* amorphous SiO2 with 4.1 OH per nm², band of the bend of OH bonded to Mo and Si (one mode per cell) at the reacting site before the step O-H* + O-MoCl4* → (O)2MoCl3* + HCl (earlier: MoCl5 binds at O-H and loses Cl as HCl), 1.5 nm² cell: rev-vdW-DF2 (remark: not checked against measurements; one small patch, and a learned potential made the glass) out-of-plane IR intensity per cell 47 km/mol
* clean Si(001)-2×1, band of the wag of PH2 bonded to Si (one mode per cell) at the reacting site after the step PH3(g) → PH2* + H* (at the two atoms of one dimer (bare Si and bare C)), 2.4 nm² cell: rev-vdW-DF2 (remark: not checked against measurements; the product may have lower forms) out-of-plane IR intensity per cell 0.1 km/mol
* hydroxylated monoclinic HfO2(001) (bridging OH density 7.6 nm⁻²), band of the O-H stretch of OH bonded to two Hf (4 modes per cell) at the reacting site before the step O-H* + HfCl4 → O-HfCl3* + HCl, cell area 1.1 nm²: rev-vdW-DF2 (remark: not checked against measurements) out-of-plane IR intensity per cell 43 km/mol
* hydroxylated alpha-Al2O3 (0001) carrying 15.3 × 10¹⁴ bridging OH/cm², band of the skeletal bend at Al bonded to six O (mixed with the antisymmetric Al-O stretch of O bonded to two Al and Hf; skeletal bend at Hf bonded to six O; one mode per cell) at the reacting site after the step O-H* + Hf(OMe)4 → O-Hf(OMe)3* + MeOH, cell area 1.4 nm²: rev-vdW-DF2 (remark: not checked against measurements; the product may have lower forms; less sure, as it couples to atoms that were held) out-of-plane IR intensity per cell 50 km/mol